First-principles data

the aqueous cleavage of the Si-O bond of Si(OH)F2-OH by two HF, 3 further explicit waters, etchant at 1 mol/L, its parts already together, associative path / PBE0-D3(BJ)/SMD//B3LYP-D4 (remark: this method missed its lab check; in ωB97M-V/SMD it lies below a neighboring minimum, so is no barrier from that side) / ΔG‡(TS2, H transfer) measured from the separated reactants at 25 °C: 9.2 kJ mol⁻¹
Al-P hydrolysis step in acidic wet etching of AlP (modeled by the AlCl2(H2O)-PH2 cluster) with aqueous H3O⁺, 3 further explicit waters, etchant at 1 mol/L, hydrolysis / ωB97M-V/C-PCM//B3LYP-D4 (remark: this method missed its lab check; the vibrations don't confirm a saddle; includes the metal's uptake of water; the metal may hold too few waters) / relative free energy of TS2 at 25 °C (Al-P cleavage, separated reactants taken as zero): -81.8 kJ mol⁻¹
the aqueous cleavage of the Ti-O bond of Ti(OSiH3)2(OH)-OSiH3 (a cluster model of a silicate of Ti) by H3PO4, 3 further explicit waters, etchant at 1 mol/L, a path on which the metal first binds the new group / r2SCAN-D4/SMD//B3LYP-D4 (remark: this method missed its lab check; in ωB97M-V/SMD it lies below a neighboring minimum, so is no barrier from that side; includes the metal's uptake of water; the metal may hold too few waters; forms with a further bridge, which can be much lower, were left out) / ΔG‡(TS2, H transfer) measured from the separated reactants at 25 °C: -18.9 kJ mol⁻¹
Ge–Si bond oxidation in GeH(OH)$_{2}$-SiH$_{3}$ (SiGe cluster model) by aqueous H$_{2}$O$_{2}$, with 3 extra water molecules treated explicitly, 1 mol L⁻¹ etchant, oxidation via a multistep mechanism / ωB97M-V/SMD//B3LYP-D4 (remark: this method missed its lab check; in ωB97M-V/SMD it lies below a neighboring minimum, so is no barrier from that side) / relative free energy of TS2 at 25 °C (Ge-Si cleavage, separated reactants taken as zero): 73.3 kJ mol⁻¹
Si-O cleavage in Si(CF$_{3}$)(OH)$_{2}$-OSiH$_{3}$, a model cluster for a low-k film or a monolayer of silane, by HF(aq) accompanied by H$_{3}$O⁺, explicit solvation by 3 extra waters, 1 molar etchant in preassociated form, associative channel / PBE0-D3(BJ)/SMD//B3LYP-D4 (remark: this method missed its lab check; in ωB97M-V/SMD it lies below a neighboring minimum, so is no barrier from that side) / ΔG‡(TS2, H transfer) measured from the separated reactants at 25 °C: 27.8 kJ mol⁻¹
aqueous-phase Si–Cl cleavage through NH$_{3}$ attack on a Si(SiH$_{3}$)$_{3}$–Cl cluster representing silicon after halogen etching, 3 additional explicit water molecules, 1 M etchant, associative mechanism / ωB97M-V/C-PCM//B3LYP-D4 (remark: this method missed its lab check; no saddle was found, so a constrained structure stands in for it) / relative free energy of TS2 at 25 °C (Si-Cl cleavage, separated reactants taken as zero): 32.3 kJ mol⁻¹
Si–Cl bond scission by HF$_{2}$⁻(aq) in the Si(SiH$_{3}$)$_{3}$–Cl cluster representing a halogen-etched Si surface, 3 additional explicit water molecules, 1 M etchant, associative mechanism / PBE0-D3(BJ)/SMD//B3LYP-D4 (remark: this method missed its lab check; no saddle was found, so a constrained structure stands in for it) / relative free energy of TS2 at 25 °C (Si-Cl cleavage, separated reactants taken as zero): -0.5 kJ mol⁻¹
Si-Si bond cleavage by aqueous HF$_{2}$⁻ at SiH$_{2}$-SiH$_{2}$ in the SiH$_{2}$(SiH$_{2}$)$_{5}$ ring cluster model of amorphous silicon, 3 additional explicit water molecules, 1 M etchant, associative mechanism / PBE0-D3(BJ)/SMD//B3LYP-D4 (remark: this method missed its lab check; no saddle was found, so a constrained structure stands in for it) / G$_{rel}$ of the second TS (Si–Si bond rupture, 25 °C, zero at the isolated reactants): 101.8 kJ mol⁻¹
the aqueous cleavage of the Si-O bond of Si(OH)F2-OH by F⁻ with NH4⁺, 3 further explicit waters, etchant at 1 mol/L, its parts already together, associative path / DLPNO-CCSD(T)/CBS//B3LYP-D4 plus ωB97M-V/SMD solvation (remark: this method missed its lab check; in ωB97M-V/SMD it lies below a neighboring minimum, so is no barrier from that side) / ΔG(TS2, 2 H transfers) vs. separated reactants at 25 °C: 33.9 kJ mol⁻¹
F⁻-induced Si-N bond rupture with NH$_{4}$⁺ present in the Si(CH$_{3}$)(NH$_{2}$)$_{2}$-NHSiH$_{3}$ cluster model of SiCN in aqueous media, explicit solvation by 3 extra waters, 1 molar etchant in preassociated form, associative channel / LC-ωPBE-D3(BJ)/SMD//B3LYP-D4 (remark: this method missed its lab check; in ωB97M-V/SMD it lies below a neighboring minimum, so is no barrier from that side) / ΔG(TS2, 2 H transfers) vs. separated reactants at 25 °C: 53.0 kJ mol⁻¹
the aqueous cleavage of the Ge-Ge bond of Ge(OH)-Ge at a corner of a ten-atom cage cut from germanium and capped with H, as on a (111) face (a cluster model of germanium) by HF, 3 further explicit waters, etchant at 1 mol/L, associative path / LC-ωPBE-D3(BJ)/SMD//B3LYP-D4 (remark: this method missed its lab check; no saddle was found, so a constrained structure stands in for it) / G$_{rel}$ of the second TS (Ge–Ge bond rupture, 25 °C, zero at the isolated reactants): 155.5 kJ mol⁻¹
oxidation of the Si-C bond in Si(OSiH$_{3}$)$_{2}$(OH)-CH$_{3}$ (a low-k organosilicate cluster model) by HO$_{2}$⁻ in aqueous solution, with 3 extra water molecules treated explicitly, 1 mol L⁻¹ etchant, oxidation via a multistep mechanism / ωB97M-V/C-PCM//B3LYP-D4 (remark: this method missed its lab check; probably too high, as this functional overestimates saddles with a long O-O bond) / G(TS2) − G(separated reactants), C–O forming, Si–C breaking, O–O breaking, H transfer, 25 °C: 115.6 kJ mol⁻¹
Sn-O bond cleavage of the Sn(OH)$_{3}$-OZn(OH)(H$_{2}$O)$_{2}$ cluster for an oxide of In, Ga, Zn or Sn such as IGZO or ITO, by H$_{3}$PO$_{4}$ in aqueous solution, 3 extra explicit H2O, [etchant] = 1 M, incoming ligand coordinates to the metal first / ωB97M-V/SMD//B3LYP-D4 (remark: this method missed its lab check; in ωB97M-V/SMD it lies below a neighboring minimum, so is no barrier from that side; includes the metal's uptake of water; the metal may hold too few waters; forms with a further bridge, which can be much lower, were left out) / ΔG‡(TS2, H transfer) measured from the separated reactants at 25 °C: -139.4 kJ mol⁻¹
oxidation of the Si–Si bond in the silicon cluster model SiHF$_{2}$-SiH$_{3}$ by ClO⁻ in aqueous solution, with 3 extra water molecules treated explicitly, 1 mol L⁻¹ etchant, oxidation via a multistep mechanism / ωB97M-V/SMD//B3LYP-D4 (remark: this method missed its lab check; no saddle was found, so a constrained structure stands in for it) / ΔG(TS2) relative to separated reactants at 25 °C, Si–O forms and Si–O breaks: 32.8 kJ mol⁻¹
the aqueous cleavage of the Sn-O bond of SnF3-OSn(OH)3 (a cluster model of SnO2) by F⁻, 3 further explicit waters, etchant at 1 mol/L, a path on which the metal first binds the new group / LC-ωPBE-D3(BJ)/SMD//B3LYP-D4 (remark: this method missed its lab check; no saddle was found, so a constrained structure stands in for it; includes the metal's uptake of water; the metal may hold too few waters; forms with a further bridge, which can be much lower, were left out) / relative free energy of TS2 at 25 °C (Sn-O cleavage, separated reactants taken as zero): -113.2 kJ mol⁻¹
rupture of the Si–N linkage of Si(NH$_{2}$)$_{2}$(OH)-N(SiH$_{3}$)$_{2}$, a molecular model of silicon nitride, by HF together with HCl in aqueous medium, explicit solvation by 3 extra waters, 1 molar etchant in preassociated form, associative channel / LC-ωPBE-D3(BJ)/SMD//B3LYP-D4 (remark: this method missed its lab check; in ωB97M-V/SMD it lies below a neighboring minimum, so is no barrier from that side) / ΔG‡(TS2, H transfer) measured from the separated reactants at 25 °C: -45.2 kJ mol⁻¹ / ΔG$_{TS4}$ relative to the sum of the isolated reactants (H transfer, T = 25 °C): -78.2 kJ mol⁻¹